DFT results

crystal & symmetry & case & theory & result \\
\hline
NiAs-type CuSn & - & - & PET-OMat-S (machine-learned potential) & arithmetic mean of the Voigt and Reuss shear moduli 27.68 GPa; VRH-averaged elastic modulus E 72.87 GPa; C11 100.1 GPa; C12 56.04 GPa; C13 48.54 GPa; C33 90.30 GPa \\
RhCo & R-3m & -1% uniaxial strain along [11-20] & GGA-PBE & density of states within about 0.2 eV of the Fermi energy 1.474 states/eV per atom; avg. Fermi velocity v$_F$ 3.475 10⁵ m/s; spin polarization ratio near the Fermi energy -31.13 %; maximum spin magnetic moment on a single atom 1.897 μ_B; elastic strain energy 1.234 meV per atom; uniaxial normal stress (compression negative) -3.209 GPa \\